Computed values

formula; method; remark; result
a single B adatom on Ta(110); transition-state theory on r2SCAN+rVV10; this method missed its lab check on barriers; "surface-diffusion hop rate per path, lowest-barrier direction, 25 °C 6.5e-06 s⁻¹; surface-diffusion hop rate per path, lowest-barrier direction, 100 °C 0.028 s⁻¹; surface-diffusion hop rate per path, lowest-barrier direction, 250 °C 390 s⁻¹; surface-diffusion hop rate per path, lowest-barrier direction, 400 °C 79000 s⁻¹"
single W adatom on graphene under 3% of biaxial tension; transition-state theory on r2SCAN+rVV10; "this method missed its lab check on barriers; functionals disagree on its spin; only a scale, as the barrier is under 3 kT"; "surface-diffusion hop rate per path, lowest-barrier direction, 25 °C 4.2e+11 s⁻¹; surface-diffusion hop rate per path, lowest-barrier direction, 100 °C 5.3e+11 s⁻¹; surface-diffusion hop rate per path, lowest-barrier direction, 250 °C 6.8e+11 s⁻¹; surface-diffusion hop rate per path, lowest-barrier direction, 400 °C 7.8e+11 s⁻¹"
a single In adatom on bare anatase TiO2(101); transition-state theory on PBEsol with r2SCAN+rVV10's prefactor; the same calculation in r2SCAN+rVV10 missed its lab check on barriers; "surface-diffusion hop rate per path, lowest-barrier direction, 25 °C 76000 s⁻¹; surface-diffusion hop rate per path, lowest-barrier direction, 100 °C 2.3e+06 s⁻¹; surface-diffusion hop rate per path, lowest-barrier direction, 250 °C 1.1e+08 s⁻¹; surface-diffusion hop rate per path, lowest-barrier direction, 400 °C 9.7e+08 s⁻¹"
a single W adatom on Mo(110) with Ta in a quarter of its top layer; transition-state theory on RPBE with r2SCAN+rVV10's prefactor; "not checked against measurements; the added element's arrangement is assumed"; "surface-diffusion hop rate per path, lowest-barrier direction, 25 °C 7.7e-10 s⁻¹; surface-diffusion hop rate per path, lowest-barrier direction, 100 °C 1.5e-05 s⁻¹; surface-diffusion hop rate per path, lowest-barrier direction, 250 °C 1.2 s⁻¹; surface-diffusion hop rate per path, lowest-barrier direction, 400 °C 630 s⁻¹"
a single Pt adatom on Au(111) under 1.5% of biaxial tension; transition-state theory on PBEsol with r2SCAN+rVV10's prefactor; not checked against measurements; "surface-diffusion hop rate per path, lowest-barrier direction, 25 °C 9.5e+08 s⁻¹; surface-diffusion hop rate per path, lowest-barrier direction, 100 °C 4.6e+09 s⁻¹; surface-diffusion hop rate per path, lowest-barrier direction, 250 °C 2.7e+10 s⁻¹; surface-diffusion hop rate per path, lowest-barrier direction, 400 °C 7.4e+10 s⁻¹"
a single Cu adatom on Pt(111) with a quarter monolayer of C; transition-state theory on RPBE with r2SCAN+rVV10's prefactor; "not checked against measurements; the added element's arrangement is assumed"; "surface-diffusion hop rate per path, lowest-barrier direction, 25 °C 2.3e+06 s⁻¹; surface-diffusion hop rate per path, lowest-barrier direction, 100 °C 4.1e+07 s⁻¹; surface-diffusion hop rate per path, lowest-barrier direction, 250 °C 1.1e+09 s⁻¹; surface-diffusion hop rate per path, lowest-barrier direction, 400 °C 6.6e+09 s⁻¹"
isolated H adatom on Ag(100); transition-state theory on PBEsol with r2SCAN+rVV10's prefactor; "the same calculation in r2SCAN+rVV10 missed its lab check on barriers; only a scale, as the barrier is under 3 kT"; "surface-diffusion hop rate per path, lowest-barrier direction, 250 °C 7.5e+10 s⁻¹; surface-diffusion hop rate per path, lowest-barrier direction, 400 °C 1.6e+11 s⁻¹"
single adatom of W on Cu(111) with one quarter of its top-layer sites taken by Au; transition-state theory on r2SCAN+rVV10; "not checked against measurements; the added element's arrangement is assumed"; "surface-diffusion hop rate per path, lowest-barrier direction, 25 °C 6.1e+08 s⁻¹; surface-diffusion hop rate per path, lowest-barrier direction, 100 °C 2.9e+09 s⁻¹; surface-diffusion hop rate per path, lowest-barrier direction, 250 °C 1.8e+10 s⁻¹; surface-diffusion hop rate per path, lowest-barrier direction, 400 °C 4.7e+10 s⁻¹"
isolated Cr adatom on Rh(100); transition-state theory on RPBE with r2SCAN+rVV10's prefactor; "the same calculation in r2SCAN+rVV10 missed its lab check on barriers; functionals disagree on its spin"; "surface-diffusion hop rate per path, lowest-barrier direction, 25 °C 150 s⁻¹; surface-diffusion hop rate per path, lowest-barrier direction, 100 °C 18000 s⁻¹; surface-diffusion hop rate per path, lowest-barrier direction, 250 °C 4.3e+06 s⁻¹; surface-diffusion hop rate per path, lowest-barrier direction, 400 °C 9.1e+07 s⁻¹"
isolated S adatom on Nb(110); transition-state theory on RPBE with r2SCAN+rVV10's prefactor; the same calculation in r2SCAN+rVV10 missed its lab check on barriers; "surface-diffusion hop rate per path, lowest-barrier direction, 25 °C 800 s⁻¹; surface-diffusion hop rate per path, lowest-barrier direction, 100 °C 67000 s⁻¹; surface-diffusion hop rate per path, lowest-barrier direction, 250 °C 1.1e+07 s⁻¹; surface-diffusion hop rate per path, lowest-barrier direction, 400 °C 1.7e+08 s⁻¹"
a single Rh adatom on monolayer MoTe2; transition-state theory on r2SCAN+rVV10; this method missed its lab check on barriers; "surface-diffusion hop rate per path, lowest-barrier direction, 25 °C 0.0016 s⁻¹; surface-diffusion hop rate per path, lowest-barrier direction, 100 °C 2.3 s⁻¹; surface-diffusion hop rate per path, lowest-barrier direction, 250 °C 9200 s⁻¹; surface-diffusion hop rate per path, lowest-barrier direction, 400 °C 900000 s⁻¹"
isolated Al atom on a single WS2 layer; transition-state theory on r2SCAN+rVV10; "this method missed its lab check on barriers; only a scale, as the barrier is under 3 kT"; surface-diffusion hop rate per path, lowest-barrier direction, 400 °C 2.2e+11 s⁻¹
adsorbed Pt monomer on Ti(0001) stretched biaxially by 3%; transition-state theory on r2SCAN+rVV10; "not checked against measurements; the prefactor is assumed, and may be tenfold off"; "surface-diffusion hop rate per path, lowest-barrier direction, 25 °C 3e+09 s⁻¹; surface-diffusion hop rate per path, lowest-barrier direction, 100 °C 1.8e+10 s⁻¹; surface-diffusion hop rate per path, lowest-barrier direction, 250 °C 1.4e+11 s⁻¹; surface-diffusion hop rate per path, lowest-barrier direction, 400 °C 4.8e+11 s⁻¹"
Ni adatom on bare WC(0001), W-terminated; transition-state theory on rev-vdW-DF2 with r2SCAN+rVV10's prefactor; the same calculation in r2SCAN+rVV10 missed its lab check on barriers; "surface-diffusion hop rate per path, lowest-barrier direction, 25 °C 94000 s⁻¹; surface-diffusion hop rate per path, lowest-barrier direction, 100 °C 3.1e+06 s⁻¹; surface-diffusion hop rate per path, lowest-barrier direction, 250 °C 1.7e+08 s⁻¹; surface-diffusion hop rate per path, lowest-barrier direction, 400 °C 1.6e+09 s⁻¹"
lone Ag adatom on biaxially stretched single-layer WSe2 (3% tensile strain); transition-state theory on r2SCAN+rVV10; "this method missed its lab check on barriers; only a scale, as the barrier is under 3 kT"; "surface-diffusion hop rate per path, lowest-barrier direction, 25 °C 5.9e+10 s⁻¹; surface-diffusion hop rate per path, lowest-barrier direction, 100 °C 1e+11 s⁻¹; surface-diffusion hop rate per path, lowest-barrier direction, 250 °C 1.9e+11 s⁻¹; surface-diffusion hop rate per path, lowest-barrier direction, 400 °C 2.6e+11 s⁻¹"
isolated Hf adatom on Pd(111); transition-state theory on PBEsol; the same calculation in r2SCAN+rVV10 missed its lab check on barriers; "surface-diffusion hop rate per path, lowest-barrier direction, 25 °C 1.6e+10 s⁻¹; surface-diffusion hop rate per path, lowest-barrier direction, 100 °C 4.3e+10 s⁻¹"
single Hf adatom on θ-TaN(0001), with a full layer of NH in the places of the next N; transition-state theory on RPBE; "the same calculation in r2SCAN+rVV10 missed its lab check on barriers; it has partly or wholly broken a bond of the surface; an idealized termination; the prefactor is assumed, and may be tenfold off"; "surface-diffusion hop rate per path, lowest-barrier direction, 25 °C 1.2e-15 s⁻¹; surface-diffusion hop rate per path, lowest-barrier direction, 100 °C 5.7e-10 s⁻¹; surface-diffusion hop rate per path, lowest-barrier direction, 250 °C 0.0018 s⁻¹; surface-diffusion hop rate per path, lowest-barrier direction, 400 °C 7.5 s⁻¹"
a single Nb adatom on bare β-Mo2N(001); transition-state theory on rev-vdW-DF2; "the same calculation in r2SCAN+rVV10 missed its lab check on barriers; the adatom is metastable, as it's lower once it enters or rearranges the surface"; "surface-diffusion hop rate per path, lowest-barrier direction, 25 °C 10 s⁻¹; surface-diffusion hop rate per path, lowest-barrier direction, 100 °C 2100 s⁻¹; surface-diffusion hop rate per path, lowest-barrier direction, 250 °C 850000 s⁻¹; surface-diffusion hop rate per path, lowest-barrier direction, 400 °C 2.4e+07 s⁻¹"
single P adatom on clean AlN(10-10); transition-state theory on PBEsol with r2SCAN+rVV10's prefactor; the same calculation in r2SCAN+rVV10 missed its lab check on barriers; "surface-diffusion hop rate per path, lowest-barrier direction, 25 °C 6.5e-06 s⁻¹; surface-diffusion hop rate per path, lowest-barrier direction, 100 °C 0.027 s⁻¹; surface-diffusion hop rate per path, lowest-barrier direction, 250 °C 370 s⁻¹; surface-diffusion hop rate per path, lowest-barrier direction, 400 °C 72000 s⁻¹"
isolated Au adatom on Ru(0001) under 1.5% biaxial compressive strain; transition-state theory on RPBE with r2SCAN+rVV10's prefactor; "not checked against measurements; only a scale, as the barrier is under 3 kT"; "surface-diffusion hop rate per path, lowest-barrier direction, 100 °C 7.4e+10 s⁻¹; surface-diffusion hop rate per path, lowest-barrier direction, 250 °C 1.6e+11 s⁻¹; surface-diffusion hop rate per path, lowest-barrier direction, 400 °C 2.4e+11 s⁻¹"
a single Zr adatom on TiN(111), with a full layer of O in the places of the next N; transition-state theory on rev-vdW-DF2 with r2SCAN+rVV10's prefactor; "the same calculation in r2SCAN+rVV10 missed its lab check on barriers; an idealized termination"; "surface-diffusion hop rate per path, lowest-barrier direction, 25 °C 2.6e-07 s⁻¹; surface-diffusion hop rate per path, lowest-barrier direction, 100 °C 0.0020 s⁻¹; surface-diffusion hop rate per path, lowest-barrier direction, 250 °C 53 s⁻¹; surface-diffusion hop rate per path, lowest-barrier direction, 400 °C 15000 s⁻¹"
a single Ni adatom on monolayer 1T-ZrS2; transition-state theory on HSE06//r2SCAN+rVV10 with r2SCAN+rVV10's prefactor; the same calculation in r2SCAN+rVV10 missed its lab check on barriers; "surface-diffusion hop rate per path, lowest-barrier direction, 25 °C 0.00020 s⁻¹; surface-diffusion hop rate per path, lowest-barrier direction, 100 °C 0.38 s⁻¹; surface-diffusion hop rate per path, lowest-barrier direction, 250 °C 2100 s⁻¹; surface-diffusion hop rate per path, lowest-barrier direction, 400 °C 250000 s⁻¹"
single Mn adatom on clean ZrN(100); transition-state theory on RPBE with r2SCAN+rVV10's prefactor; "the same calculation in r2SCAN+rVV10 missed its lab check on barriers; the program warned about an electronic state"; "surface-diffusion hop rate per path, lowest-barrier direction, 25 °C 84000 s⁻¹; surface-diffusion hop rate per path, lowest-barrier direction, 100 °C 3e+06 s⁻¹; surface-diffusion hop rate per path, lowest-barrier direction, 250 °C 1.8e+08 s⁻¹; surface-diffusion hop rate per path, lowest-barrier direction, 400 °C 1.7e+09 s⁻¹"
one Ag adatom on unpassivated Si(100) with buckled Si–Si dimers in a p(2×2) arrangement; transition-state theory on PBEsol with r2SCAN+rVV10's prefactor; "the same calculation in r2SCAN+rVV10 missed its lab check on barriers; the search for paths was incomplete"; "surface-diffusion hop rate per path, lowest-barrier direction, 25 °C 450000 s⁻¹; surface-diffusion hop rate per path, lowest-barrier direction, 100 °C 1.2e+07 s⁻¹; surface-diffusion hop rate per path, lowest-barrier direction, 250 °C 5e+08 s⁻¹; surface-diffusion hop rate per path, lowest-barrier direction, 400 °C 4e+09 s⁻¹"